dried amorphous SiO2, with strained, exposed Si and 1.4 free OH per nm², N atom (in C9H24N3Zr; bonded to 2 C and Zr; N-C 1.44 to 1.45 Å, N-Zr 2.04 Å) of reacted Zr(NEtMe)4 (split into C9H24N3Zr (on O and Si) and C3H8N (on Si)), coverage 0.69 per nm² by HSE06 ΔSCF on r2SCAN+rVV10 geometries (remark: not checked against measurements; one small patch, and a learned potential made the glass; the surface is metastable, as it has a lower form; other products may be lower) → ΔBE(N 1s) vs. N bonded to 2 C and Zr in Zr(NEtMe)4(g) 0.27 eV
amorphous Si3N4 bearing 4.3 NH2 groups and 4.3 NH groups per square nanometer, N atom (bonded to H and 2 C, and to Si of the surface; donating an H bond to N) of intact adsorbed HNMe2, adsorption density 0.86 nm⁻² by r2SCAN ΔSCF on r2SCAN+rVV10 geometries (remark: not checked against measurements; one small patch, and a learned potential made the glass; the surface is metastable, as it has a lower form) → core-level N 1s binding-energy shift (relative to N bonded to H and 2 C in gaseous HNMe2) -0.78 eV, initial-state part of the N 1s shift (relative to N bonded to H and 2 C in gaseous HNMe2) 1.07 eV, final-state (screening) part of the N 1s shift (relative to N bonded to H and 2 C in gaseous HNMe2) -1.85 eV
Si3N4/Al0.25Ga0.75N (polar faces), mean line of the regular N atoms inside the amorphous Si3N4 in a stack by r2SCAN ΔSCF on HSE06 geometries (remark: one small model of the interface; includes this model's interface dipole) → N 1s binding energy shift relative to the average inside the Al0.25Ga0.75N layer 0.19 eV
OH-terminated m-HfO2(-111) (terminal OH: 2.3 nm⁻², bridging OH: 2.3 nm⁻²), N atom (in C6H18HfN3O3; bonded to 2 C and Hf) of the adsorbed product of the step O-Hf(NMe2)3* + O3 → O-Hf(NMe2)2(NMeCH2-OOOH)* (earlier: Hf(NMe2)4 binds at O-H and loses NMe2 as HNMe2), adsorption density 0.76 nm⁻² by r2SCAN ΔSCF on r2SCAN+rVV10 geometries (remark: not checked against measurements; the product may have lower forms) → N 1s ΔBE (ref.: N bound to 2 C and 1 Hf in gaseous Hf[N(CH3)2]4) -0.60 eV, initial-state (IS) shift of the N 1s core-electron binding energy from that of N attached to 2 C and Hf in gaseous Hf[N(CH₃)₂]₄ 0.33 eV, final-state contribution to the N 1s binding energy shift relative to N bonded to 2 C and Hf in gas-phase Hf(NMe2)4 -0.93 eV
wurtzite GaN in P63mc, interstitial N, charge -1, atom: N with 1 N at 1.45 Å and 3 Ga at 1.84 to 2.27 Å, part of the defect by PBEsol ΔSCF on r2SCAN geometries (remark: such values missed their lab check) → N 1s binding energy shift with respect to the pristine bulk -0.87 eV
amorphous InGaZnO4 with 6.9 OH per nm², N atom (in C11H24N3Zr; bonded to H, 2 C and Zr; donating an H bond to O) of reacted ZrCp(NMe2)3 (turned into C11H24N3Zr (with H from the slab, on Ga and O)), coverage 0.86 per nm² by HSE06 ΔSCF on r2SCAN+rVV10 geometries (remark: not checked against measurements; one small patch, and a learned potential made the glass; the surface is metastable, as it has a lower form; other products may be lower) → N 1s core-level shift relative to N bonded to 2 C and Zr in gas-phase ZrCp(NMe2)3 2.12 eV
amorphous Al2O3 surface at a coverage of 7.2 OH per nm², N atom (bonded to 3 C, and to Al of the surface) of intact adsorbed NMe3, adsorption density 0.90 nm⁻² by HSE06 ΔSCF on r2SCAN+rVV10 geometries (remark: not checked against measurements; one small patch, and a learned potential made the glass; the surface is metastable, as it has a lower form) → core-level N 1s binding-energy shift (relative to N bonded to 3 C in gaseous NMe3) 1.06 eV
Ru(0001) surface with a 1/4 ML p(2×2) oxygen adlayer in hcp hollow sites, N atom (bonded to 2 C) of intact adsorbed 1,2,4-triazole, adsorption density 0.99 nm⁻² by RPBE ΔSCF on r2SCAN+rVV10 geometries (remark: not checked against measurements) → core-level N 1s binding-energy shift (relative to N bonded to 2 C in gaseous triazole, after adding the adsorbate-free surface's work function) -1.09 eV
ZnO(10-10) (wurtzite, clean surface), N atom (in C3H8N; bonded to 2 C, and to 2 Zn of the surface) of the adsorbed product of the step Hf(NEtMe)4 → Hf(NEtMe)3* + NEtMe*, adsorption density 0.75 nm⁻² by PBEsol ΔSCF on r2SCAN+rVV10 geometries (remark: not checked against measurements; the product may have lower forms) → XPS chemical shift of N 1s referenced to N bonded to 2 C and one Hf in TEMAHf vapor 0.16 eV
SiO2 with an underlying Si3N4 layer, N atom (bonded to 3 Si at 1.69 to 1.75 Å; 2.7 Å from the defect's centre; 6.5 Å into the amorphous Si3N4 from the interface) at an N vacancy (charge -2; spin moment 1 μB; 4.6 Å into the amorphous Si3N4 from the interface) in a stack by HSE06 ΔSCF (remark: atoms' shifts narrowly missed their lab check; one small model of the interface; the mean of any spin-split line; atoms move off their sites) → change in the same atom's N 1s binding energy on introducing the defect -1.05 eV
bare Rh(111) slab, N atom (bonded to N, and to 2 Rh of the surface) of intact adsorbed N2O, adsorption density 1.01 nm⁻² by RPBE ΔSCF on r2SCAN+rVV10 geometries (remark: not checked against measurements; at best metastable, as a reacted form is lower) → N 1s core-level shift vs. N-bonded N in gaseous N2O (adsorbate-free surface work function added to the binding energy) -5.82 eV
AlN, silicon substitutional on aluminum, charge +1, atom: N with 1 Si at 1.78 Å and 3 Al at 1.94 to 1.95 Å, 1.8 Å from the defect by PBEsol ΔSCF on r2SCAN geometries (remark: such values missed their lab check) → N 1s binding energy shift with respect to the pristine bulk 1.19 eV
bare Mo(110) slab, N atom (bonded to 2 H, and to 2 Mo of the surface) of intact adsorbed NH2, adsorption density 0.89 nm⁻² by r2SCAN ΔSCF on r2SCAN+rVV10 geometries (remark: not checked against measurements) → N 1s CLS relative to N coordinated to 3 H in an isolated NH3 molecule, with the pre-adsorption surface work function added -2.89 eV, N 1s binding-energy shift excluding final-state relaxation, with the pre-adsorption surface work function added (reference: N bonded to 3 H in gas-phase NH3) 1.50 eV, final-state (FS) term of the N 1s CLS (ref. N bound to 3 H in NH3 gas, adsorbate-free surface WF added) -4.39 eV
HfO2/GaN(0001) stack, N atom (bonded to 4 Ga at 1.93 to 1.95 Å; 6.2 Å into the GaN from the interface at the N face (000-1) of GaN) in a stack by PBEsol ΔSCF on HSE06 geometries (remark: atoms' shifts narrowly missed their lab check; one small model of the interface) → N 1s binding energy shift relative to the average inside the GaN layer -0.01 eV, initial-state N 1s binding-energy shift with respect to the average line position in the GaN interior -0.01 eV, N 1s binding-energy shift due to final-state effects (reference: average line inside the GaN) 0.00 eV
hydroxyl-covered anatase TiO2(001) with a terminal OH density of 4.7 × 10¹⁴ cm⁻², N atom (in C6H6N; bonded to H and C, and to Ti of the surface) of the adsorbed product of the step OH* + aniline → NHPh* + H2O, adsorption density 0.78 nm⁻² by PBEsol ΔSCF on r2SCAN+rVV10 geometries (remark: not checked against measurements; the real surface's full reconstruction is left out; the product may have lower forms) → N 1s binding energy minus that of N bonded to 2 H and C in gas-phase aniline -2.27 eV
Si, defect pair of substitutional selenium and interstitial nitrogen, charge +1, atom: N with 3 Si at 1.71 to 1.76 Å, part of the defect by r2SCAN ΔSCF (remark: such values missed their lab check; one k-point can split like atoms by about 0.3 eV) → N 1s core-level shift with respect to N_Si in the -1 charge state -0.17 eV, initial-state contribution to the N 1s core-level shift relative to substitutional N on the Si site in charge state -1 -0.48 eV, final-state contribution to the N 1s core-level shift relative to N on the Si site in charge state -1 0.31 eV